Relaxed structures from a DFT study of these cases:
- cleavage on the (100) plane of Ir3Ta (Pm-3m); L12 structure
- the (100) surface of Ir3Ta (Pm-3m); L12 structure, cut between atomic planes 1.95 Å apart, with Ir and Ta outermost on one side and Ir on the other

They can include metastable forms, forms that only their symmetry keeps from distorting, and reference structures, such as a clean host or a free molecule. Many lattices were held, and may come from another functional. Learned potentials proposed many of the starting structures, and made any amorphous part.

The crystal (Ir3Ta), relaxed in r2SCAN with the lattice free:
{"group": "Pm-3m", "cell": {"a": 3.897}, "sites": [["Ir", "3c", 0, 0.5, 0.5], ["Ta", "1a", 0, 0, 0]]}

A slab (12 Ir and 4 Ta atoms), relaxed in r2SCAN with the first 6 atoms held:
16
Lattice="3.8969 0 0 0 3.8969 0 0 0 28.1" pbc="T T F"
Ta 0 0 12.095
Ir 1.948 1.948 12.095
Ir 1.948 0 14.044
Ir 0 1.948 14.044
Ta 0 0 15.992
Ir 1.948 1.948 15.992
Ir 0 1.948 6.493
Ta 0 0 8.174
Ir 1.948 1.948 8.192
Ir 1.948 0 10.146
Ir 0 1.948 10.16
Ir 1.948 0 17.928
Ir 0 1.948 17.942
Ta 0 0 19.914
Ir 1.948 1.948 19.895
Ir 1.948 0 21.595

A slab (12 Ir and 4 Ta atoms), relaxed in r2SCAN with the first 4 atoms held:
16
Lattice="3.8969 0 0 0 3.8969 0 0 0 26.1" pbc="T T F"
Ta 0 0 12.095
Ir 1.949 1.949 12.095
Ir 1.949 0 14.044
Ir 0 1.949 14.044
Ir 1.949 0 6.367
Ir 0 1.949 6.367
Ta 0 0 8.126
Ir 1.949 1.949 8.226
Ir 1.949 0 10.162
Ir 0 1.949 10.162
Ta 0 0 15.962
Ir 1.949 1.949 15.985
Ir 1.949 0 17.954
Ir 0 1.949 17.954
Ta 0 0 19.818
Ir 1.949 1.949 19.828

The crystal (Ir3Ta), relaxed in PBEsol with the lattice free:
{"group": "Pm-3m", "cell": {"a": 3.883}, "sites": [["Ir", "3c", 0, 0.5, 0.5], ["Ta", "1a", 0, 0, 0]]}

The crystal (Ir3Ta), relaxed in RPBE with the lattice free:
{"group": "Pm-3m", "cell": {"a": 3.938}, "sites": [["Ir", "3c", 0, 0.5, 0.5], ["Ta", "1a", 0, 0, 0]]}
